Computed values

trisilicon tetranitride (Si3N4) (P6_3/m), β-Si3N4 structure, uniaxial compression along [2-1-10], all other stress components relaxed
functional: r2SCAN
remark: the structure may change to another form before the highest stress; on a k-mesh that may miss the band edges
calculated E_g under 25.5% compression: 1.62 eV

amorphous InGaZnO4 (cooled at 3 K/ps), O atom (bonded to 2 In, 1 Ga and 1 Zn; to 2 In and 1 Ga without the defect; 2.05 Å from the defect) at an O vacancy (charge 0; the missing O was bonded to 2 In and 1 Zn; nearest metals In at 1.8 Å, In at 1.9 Å, Zn at 2.0 Å, Ga at 3.0 Å and Zn at 3.4 Å)
functional: r2SCAN
remark: not checked against measurements; a learned potential made the glass; with the core hole its sign may differ
ΔE_B(O 1s, initial state) with respect to the pristine-film O average: 0.25 eV
initial-state chemical shift of the O 1s XPS binding energy from the same atom's defect-free value: 0.37 eV

Ru adatom on bare InP(110)
functional: r2SCAN+rVV10
remark: this method missed its lab check on barriers; the adatom is metastable, as it's lower once it enters or rearranges the surface; it may sink or react before it hops; it lies within the top layers, so is no ordinary adatom
adatom migration barrier for hopping in the most favorable direction: 0.458 eV
ΔE_hop, second easiest direction: 1.472 eV

gaseous IrFCl3, name: trichlorofluoroiridium
functional: binary-encounter-Bethe (BEB) theory on Hartree-Fock orbitals with an ωB97M-V threshold
remark: not checked against measurements; its ionization threshold is unsure; Hartree-Fock's electronic state may differ from DFT's
σ_ion (total, electron impact, 12 eV): 0.0613 Å²
σ_ion (total, electron impact, 15 eV): 0.866 Å²
σ_ion (total, electron impact, 20 eV): 3.67 Å²
σ_ion (total, electron impact, 30 eV): 8.13 Å²
σ_ion (total, electron impact, 50 eV): 12.2 Å²
σ_ion (total, electron impact, 70 eV): 13.2 Å²

monoclinic hafnium(IV) oxide (P2_1/c), iron atom occupying a hafnium lattice site, charge -2, spin 2, about C1 symmetry, nucleus: O with 2 Hf at 1.96 to 2.05 Å and 1 Fe at 2.09 Å, 2.09 Å from the atom with the most spin
functional: r2SCAN on HSE06 geometries
remark: in a test radical the isotropic part was over 25% off the all-electron value
a_iso(¹⁷O): -12.1 MHz
anisotropic ¹⁷O hyperfine coupling constant b (A∥ = a + 2b): -1.99 MHz

w-GaN:In with In at 33.3% of cation sites, (0001) growth plane, +1% biaxial strain, disorder represented by a single quasi-random Ga32In16N48 supercell
functional: PBEsol
remark: not checked against measurements
a: 3.332 angstrom
unit-cell dimension along the c axis: 5.327 angstrom

monoclinic ZrO2 (P21/c), Ti on Zr's site, charge -2, spin 1, about C1 symmetry, nucleus: O with 3 Zr at 2.11 to 2.20 Å and 1 Ti at 2.26 Å, 2.26 Å from the atom with the most spin
functional: HSE06
p contribution to the site's PAW-sphere spin magnetisation: 0.003 electrons

bare Mo(110), reaction Mo(PhEt)2 → C16H19Mo* + H* (by C-H scission; Mo(PhEt)2 = bis(ethylbenzene)molybdenum) at a full inhibitor layer of bis(dimethylamino)dimethylsilane (bound by SiMe2(NMe2)2 → SiC6H17N2* + ½ H2; 2.0 per nm²), less one molecule per cell,, 1.54 nm² cell, gas at 10 Pa
functional: transition-state theory on optB88-vdW//r2SCAN+rVV10
remark: not checked against measurements; a spectator ligand has slipped on or left its metal; a structure isn't fully relaxed; with estimated vibrations
log10 of the reaction probability at 250 °C: 0.0